Computed values

FrRbS4 [C2/m]
functional: HSE12s
calculated band gap: 0.0 eV

CdSrICl<sub>3</sub> [No. 160]
functional: r2SCAN
remark: without LO-TO splitting
highest zone-center phonon frequency: 219 cm⁻¹

rhombohedral BiI6InK2 [R-3]
functional: PBEsol
elastic constant C33: 15.69 GPa
elastic constant C44: 7.74 GPa
Poisson's ratio (Hill average): 0.349
longitudinal speed of sound in a polycrystal: 2.132 km/s
transverse speed of sound in a polycrystal: 1.026 km/s
elastic Debye temperature: 96.24 K

MgIr<sub>2</sub>Sn<sub>2</sub> [No. 164], -0.75% biaxial strain in the (11-20) plane
functional: r2SCAN
lattice constant a: 4.453 Å
lattice constant c: 5.392 Å
density: 11.50 g/cm³
mean distance to the nearest neighbour: 2.671 Å
shortest distance from Sn to its first shell of neighbours: 2.657 Å
longest distance from Sn to its first shell of neighbours: 2.735 Å

CoRh2Pt [I-4m2]
functional: r2SCAN
lowest optical phonon at the zone centre (negative if imaginary): 144.0 cm⁻¹

MgRuGe<sub>2</sub>O<sub>6</sub> [No. 12], on the lattice of MgRuPb2O6
functional: r2SCAN
density of states within about 0.2 eV of the Fermi level: 0.324 states/eV per atom
spin polarisation near the Fermi level: 19.04 %
largest spin moment on one atom: 0.874 μB

TaHfVN<sub>3</sub> [No. 174]
functional: SevenNet-0 (machine-learned potential)
formation energy: -1.0 eV per atom

In<sub>2</sub>PtAg [No. 123]
functional: PET-MAD-S 1.6 (machine-learned potential)
remark: doubtful: it relaxed to a cell whose proportions differ from the given one's by over 8%
lowest optical phonon at the zone centre (negative if imaginary): 69.09 cm⁻¹

BaSr2Ca3As6 [R32]
functional: PET-MAD-S 1.6+D3(BJ) (machine-learned potential)
bulk modulus: 44 GPa

Zn<sub>2</sub>Hg<sub>3</sub>STe<sub>4</sub> [No. 8]
functional: MACE-MPA-0 (machine-learned potential)
elastic Debye temperature: 163.7 K

BaMnNiSbAs [C2221]
functional: PBEsol
remark: doubtful: the cell and its end members may not have kept one structure
energy of mixing from BaMnNiAs2 and BaMnNiSb2 in the I-4m2 structure: 9.732 meV/atom

InGaN2 [R-3m], at 3 GPa
functional: PBEsol
lowest optical phonon at the zone centre (negative if imaginary): 132.1 cm⁻¹
mean lattice thermal conductivity at 300 K: 6.772 W/(m K)
lattice thermal conductivity across the c axis at 300 K: 6.230 W/(m K)
lattice thermal conductivity along the c axis at 300 K: 7.857 W/(m K)
mean lattice thermal conductivity at 300 K with a single isotope of each element: 6.787 W/(m K)